{"compound": "a-InGaZnO₄ model prepared by cooling at 270 K/ps", "system": "O atom (bonded to 2 In and 1 Ga at 1.97 to 2.16 Å), melt-quench model no. 5, without defects", "method": "r2SCAN meta-GGA", "remark": "such values missed their lab check; a learned potential made the glass", "C_Q(¹⁷O) [MHz]": 3.28, "electric field gradient asymmetry parameter": 0.64}
{"compound": "amorphous In-Ga-Zn-O (In:Ga:Zn = 3:2:1)", "system": "O atom (bonded to 3 In; 1.58 Å from the defect) at interstitial H (charge +1; as a hydroxyl; nearest metals Ga at 2.4 Å, In at 2.6 Å, In at 2.9 Å, In at 2.9 Å and In at 3.1 Å)", "method": "LAK on r2SCAN geometries", "remark": "such values missed their lab check; a learned potential made the glass; includes a lasting rearrangement of the glass", "C_Q(¹⁷O) [MHz]": 2.51}
{"compound": "amorphous In-Ga-Zn-O (In:Ga:Zn = 2:1:1)", "system": "O atom (bonded to 3 In and 1 Zn at 2.04 to 2.16 Å), melt-quench model no. 2, without defects", "method": "HSE06 on r2SCAN geometries", "remark": "such values missed their lab check; a learned potential made the glass", "C_Q(¹⁷O) [MHz]": -3.56}
{"compound": "amorphous In-Ga-Zn oxide (In:Ga:Zn = 1:1:2)", "system": "O atom (bonded to 2 Ga and 1 Zn; 3.12 Å from the defect) (the higher in coupling of 2 such) at an O vacancy (charge +2; the missing O was bonded to 1 In and 2 Ga; nearest metals In at 2.2 Å, Ga at 3.0 Å, Ga at 3.0 Å, Zn at 3.1 Å and Ga at 3.4 Å)", "method": "r2SCAN meta-GGA", "remark": "such values missed their lab check; a learned potential made the glass", "C_Q(¹⁷O) [MHz]": 4.24, "electric field gradient asymmetry parameter": 0.61}